{"formula": "HfRhAs", "case": "(10-10) film, about 11 Å thick (on the ordered crystal's own axes), with Zr for the outermost Hf", "xc": "DFT (r2SCAN)", "DOS within ~0.2 eV of EF [states/eV per atom]": 0.547}
{"formula": "Heusler ScPd2In", "sg": "Fm-3m, #225", "xc": "HISS", "DOS within ~0.2 eV of EF [states/eV per atom]": 0.376, "Fermi velocity averaged over the Fermi surface [10⁵ m/s]": 8.650}
{"formula": "hexagonal Nb4InC2P(11-20) surface", "sg": "P-6m2, #187", "case": "thickness t = 6.4 Å", "xc": "DFT (PBEsol)", "DOS within ~0.2 eV of EF [states/eV per atom]": 0.648}
{"formula": "HfZrAg", "sg": "I4mm", "case": "(110) surface, 11.3 Å film", "xc": "r2SCAN+SOC", "DOS within ~0.2 eV of EF [states/eV per atom]": 1.077}
{"formula": "Gd2B3C2", "sg": "Cmmm", "case": "(010) surface, 20.5 Å film", "xc": "hybrid DFT (HSE06)", "DOS within ~0.2 eV of EF [states/eV per atom]": 0.236, "spin polarization P close to the Fermi level [%]": 3.97, "maximum local spin moment [μ_B]": 7.106}
{"formula": "tetragonal NbAu4(110) surface", "sg": "I4/m, #87", "case": "thickness t = 4.5 Å", "xc": "vdW-DF-C09", "DOS within ~0.2 eV of EF [states/eV per atom]": 0.928}
{"formula": "trigonal MoCo3Si5(11-20) surface", "sg": "P3m1, #156", "case": "thickness t = 3.8 Å", "xc": "r2SCAN+rVV10", "DOS within ~0.2 eV of EF [states/eV per atom]": 0.553}
{"formula": "rhombohedral Ti3VCN3(11-20) surface", "sg": "R3m, #160", "case": "thickness t = 4.4 Å", "xc": "DFT (r2SCAN)", "DOS within ~0.2 eV of EF [states/eV per atom]": 0.510}
{"formula": "orthorhombic La6PtZn5(010) surface", "sg": "Cmmm, #65", "case": "thickness t = 7.8 Å", "xc": "DFT (PBEsol)", "DOS within ~0.2 eV of EF [states/eV per atom]": 1.055}
{"formula": "tetragonal Mn2AgAl3", "sg": "P4/mmm, #123", "xc": "DFT (r2SCAN)", "DOS within ~0.2 eV of EF [states/eV per atom]": 0.413, "spin polarization P close to the Fermi level [%]": -8.01, "maximum local spin moment [μ_B]": 2.861}
{"formula": "trigonal TiNi3Zn2(10-10) surface", "sg": "P-3m1, #164", "case": "thickness t = 10.6 Å", "xc": "HISS", "DOS within ~0.2 eV of EF [states/eV per atom]": 0.423}
{"formula": "orthorhombic Ti3Ni(001) surface", "sg": "Cmcm, #63", "case": "thickness t = 4.1 Å", "xc": "DFT (r2SCAN)", "DOS within ~0.2 eV of EF [states/eV per atom]": 1.502}
{"formula": "tetragonal FePt4(110) surface", "sg": "I4/m, #87", "case": "thickness t = 8.7 Å", "xc": "DFT (r2SCAN)", "DOS within ~0.2 eV of EF [states/eV per atom]": 0.963, "spin polarization P close to the Fermi level [%]": -23.73, "maximum local spin moment [μ_B]": 3.533}
{"formula": "orthorhombic VNi3(100) surface", "sg": "Pmmn, #59", "case": "thickness t = 6.1 Å", "xc": "hybrid DFT (HSE06)", "DOS within ~0.2 eV of EF [states/eV per atom]": 0.312}
{"formula": "rhombohedral ScInO(10-11) surface", "sg": "R-3m, #166", "case": "thickness t = 5.9 Å", "xc": "DFT (PBEsol)", "DOS within ~0.2 eV of EF [states/eV per atom]": 0.307}
{"formula": "Zr2BTe", "sg": "P63/mmc", "xc": "hybrid DFT (HSE06)", "DOS within ~0.2 eV of EF [states/eV per atom]": 0.402}